Simulation summary

reaction cyclo[CH2CH2CH2CHCH2CH2CHCH]* → cod* + H* on Si-terminated IrSi(011) (axes b < a < c), cod: 1,5-cyclooctadiene by rev-vdW-DF2 (remark: not checked against measurements) => reaction energy for separately adsorbed reactants and products 0.40 eV
gas-phase dissociative ionization e⁻ + Nb(NtBu)(OH)2 → Nb(NtBu)(OH)⁺ + OH + 2 e⁻ by ωB97M-V//ωB97X-D3(BJ) (remark: not checked against measurements) => minimum energy thermochemically required for the reaction at 0 K 11.65 eV
gaseous ScOBr, name: bromooxoscandium by binary-encounter-Bethe (BEB) theory on Hartree-Fock orbitals with an ωB97M-V threshold (remark: not checked against measurements; Hartree-Fock's electronic state may differ from DFT's) => total electron impact ionisation cross-section at 100 eV 9.02 Å², total electron impact ionisation cross-section at 200 eV 7.12 Å², total electron impact ionisation cross-section at 500 eV 4.19 Å², total electron impact ionisation cross-section at 1000 eV 2.54 Å²
F at the Σ7 (321)[-111] symmetric tilt grain boundary in bcc Mo, one solute per 0.93 nm² of boundary area by DFT (PBEsol) (remark: only its sign in r2SCAN was checked against measurements) => change in ideal work of separation per segregant atom, Rice-Wang thermodynamic model, segregant at its most favourable site on either fracture surface (negative if embrittling) -3.32 eV
2H-WSe2 in P63/mmc, interstitial Ru, with the pure elements as reservoirs by r²SCAN+rVV10 with HSE06 band edges (remark: a lower state may be missing; not checked against measurements) => defect formation energy with EF halfway between the VBM and CBM 3.78 eV, most stable charge state with the Fermi level at midgap 0.00 e
Al/Ir-terminated IrAl(110) with adsorbed Ir(CO)3 by RPBE//rev-vdW-DF2 (remark: the same calculation in rev-vdW-DF2 missed its lab check) => formation energy relative to Ir(s), CH4(g), H2O(g) and H2(g) 4.57 eV
gaseous Si(iPr)3, name: triisopropylsilicon by ωB97M-V without VV10//ωB97X-D3(BJ) (remark: not checked against measurements) => isotropic static electronic polarizability 21.5 Å3
gas-phase dissociative electron attachment e⁻ + SnH3(OMe) → SnH3⁻ + OCH3 by PBE0-D3(BJ)//ωB97X-D3(BJ) (remark: not checked against measurements) => minimum energy thermochemically required for the reaction at 0 K 1.23 eV